DFT results

With PBEsol+DMFT, we obtain for VTl2F6 [Fm-3m, no. 225] ([111] axis strained by +1.6%, remaining dimensions unchanged) a largest lasting magnetic moment of any d shell in the paramagnetic regime of 0.977 μB and a largest instantaneous d-shell magnetic moment of 1.389 μB. With SOGGA11, we obtain for Bi2O2S [P-3m1] (-1% biaxial strain in the (0001) plane) a direction-averaged in-plane stress σip (positive for tension) of -1.381 GPa. Calculations on AgK3C4N4 [R3c, no. 161] with r2SCAN+D3(BJ)-ATM yield a static dielectric constant ε0 of 5.5. Calculations on AgPt2Mg3 [P4/mmm, no. 123] with HSE06 yield a formation energy of -0.73 eV per atom. Calculations on GaAg2LaS4 [I-4, no. 82] with PBEsol yield a hole eff. mass (directional harmonic avg.) of 1.509 m_0, a c11 of 64.08 GPa, a c12 of 54.15 GPa, a c13 of 58.39 GPa and a c33 of 84.36 GPa. With PBEsol, we obtain for Ba4Hf3SnO12 [P4/mmm] a cell volume per atom of 14.3 Å³ per atom. With Stillinger-Weber (force field), we obtain for ordered Cd0.6Hg0.4S0.8Se0.2 [R3m, no. 160] a bulk elastic modulus of 62 GPa. Calculations on ordered Mg0.25Cd0.25Zn0.5O [I-4m2, no. 119] with r2SCAN (remark: doubtful) yield a hole eff. mass (directional harmonic avg.) of 0.692 m_0.